Simulation summary

Within PBEsol ΔSCF on r²SCAN+rVV10 geometries, a surface Hf atom (bonded to 6 O, and to N of the adsorbate; 1.2 Å below the adsorbate-free surface's top heavy atom) beside reacted SiMe2(NMe2)2 (split into C4H12NSi (on Hf and O) and C2H6N (on Hf)) on bare (1̄11) surface of monoclinic HfO₂ (coverage 0.76 × 10¹⁴ cm⁻²) (remark: its lab check passed, but had no case like this; other products may be lower; less sure for a transition metal in a compound) is found to have a Hf 4f7/2 BE shift from the substrate signal of -0.53 eV.